Simulation summary

CaLa2In9 [P4/mmm, No. 123], V_In^0 defect (site 4 of 4), 24 atoms per supercell, pure elements as reference | DFT-HSE06 (remark: doubtful: it includes the strain energy of another functional's geometry) | E_f: 1.11 eV
gamma-TiAl [P4/mmm, No. 123] | rSCAN | DOS within ~0.4 eV of E_F: 0.816 states/eV per atom
LaCu4In [F-43m, No. 216], La_Cu^0 defect, cell size N_atoms = 24 | DFT-r2SCAN | average outward displacement of the defect's nearest neighbors: 0.205 Å | maximum host-atom displacement: 0.277 Å
Au2Cu8Ge(110) surface [C2/m, No. 12], 9.6 Å thick film | DFT-HSE06 | work function: 4.40 eV
Ce2Ru2Al(010) surface [Cmce, No. 64], 9.9 Å thick film | DFT-HSE06 (remark: doubtful: it includes the strain energy of another functional's geometry) | E_surf: 1.40 J/m2
MgAu6 [P4/mmm], In substituting for Au (8-fold site), 1 in 24 | DFT-PBEsol | DOS within ~0.4 eV of E_F: 0.289 states/eV per atom
Ti6BP2(10-10) surface [P-62m, No. 189], 11.3 Å thick film | BLYP | DOS within ~0.2 eV of E_F: 1.059 states/eV per atom
PbCdBr2I2 [C2/m] | N12 | average electron effective mass: 0.36 m_e
Hf2ZrC2N(11-20) surface [P3m1, No. 156], 9.8 Å thick film | MS-B86bl (remark: doubtful: it includes the strain energy of another functional's geometry) | E_surf: 3.33 J/m2
Ti3MoRu2(110) surface [P4/mmm, No. 123], 8.7 Å thick film | r2SCAN+SOC | DOS within ~0.2 eV of E_F: 0.858 states/eV per atom
Ti2TaNbC4 [P4mm, No. 99], Hf_Ti defect (site 1 of 2), on 1 of 8 sublattice sites | DFT-HSE06 (remark: doubtful: it includes the strain energy of another functional's geometry) | ΔE_sub: 0.27 eV
Hg2SeTe(100) surface [P-4m2, No. 115], 6.7 Å thick film | Stillinger-Weber (force field) | E_surf: 0.47 J/m2